Calculated properties

| Formula | System | Functional | Remark | Result |
|---|---|---|---|---|
| Ru(EtCp)(dmpd) adsorbed on Ru(10-15) precovered with 11.8 H per nm² | 1.69 nm² cell, dmpd: 2,4-dimethylpentadienyl | rev-vdW-DF2 | - | net Bader charge of the adsorbate 0.11 e; work function shift upon adsorption -1.36 eV; highest harmonic vibrational frequency of the adsorbate 3145 cm^-1 |
| incoming N atom adsorbed on Ir(111) with 13.6 F per nm² already on the surface | surface cell area 1.03 nm² | rev-vdW-DF2 | - | net Bader charge of the adsorbate -0.62 e; work function shift upon adsorption 0.03 eV; highest harmonic vibrational frequency of the adsorbate 611 cm^-1 |
| Mo(CH2CHCH2)Cp(CO) adsorbed on Mo(321) | - | rev-vdW-DF2 | - | net Bader charge of the adsorbate -2.80 e; ΔΦ upon adsorption (1 adsorbate per 1.67 nm²) -0.52 eV; highest harmonic vibrational frequency of the adsorbate 3094 cm^-1 |
| adsorbed NH₃ on CH₃-terminated amorphous SiO₂, with 4.1 CH₃ per nm² bonded to surface Si | non-dissociative adsorption, θ = 0.69 nm⁻² | r2SCAN+rVV10 | one small patch, and a learned potential made the glass | net Bader charge of the adsorbate 0.00 e; adsorption-induced vacuum level shift 0.20 eV |